Simulation summary

Task: estimate the r2SCAN result for the Sc-Ta-Co compound Sc3TaCo4 (Pmmm, orthorhombic).
Answer: formation energy -0.30 eV/atom

Q: What does r2SCAN give for the 193Ir Mössbauer spectrum of Lu5Ir2 (C2/c)?
A: The chemical isomer shift of Ir relative to iridium metal is 2.75 mm/s.

Q: What does r2SCAN give for CoSnAs (P21/c)?
A: The avg. Bader charge (Co) is -0.21 e, the avg. Bader charge (Sn) is 0.51 e and the avg. Bader charge (As) is -0.29 e.

Task: estimate the HSE06 result for K3Ce3MgSe8 (potassium cerium magnesium selenide) (R-3m, rhombohedral).
Answer: calculated E_g 1.37 eV

Task: estimate the r2SCAN+rVV10 result for Na2SnSe3 (P21/c).
Answer: mean Bader basin volume V_Bader of Na 10.4 Å^3, mean Bader basin volume V_Bader of Sn 20.2 Å^3 and mean Bader basin volume V_Bader of Se 41.0 Å^3

Q: What does r2SCAN+rVV10 give for AgTiF6 (silver titanium fluoride) (C2/m, monoclinic)?
A: The formation energy is -2.78 eV/atom.

Q: What does HSE06 give for Ca2Bi10O17 (Cm)?
A: The calculated E_g is 2.91 eV.

Q: What does r2SCAN give for CeIr3 (R-3m)?
A: The absorption cross section per unit volume of a small sphere in water from 400 to 700 nm is 11 μm²/μm³ and the absorption cross section per unit volume of a small sphere in water from 700 to 1350 nm is 2.7 μm²/μm³.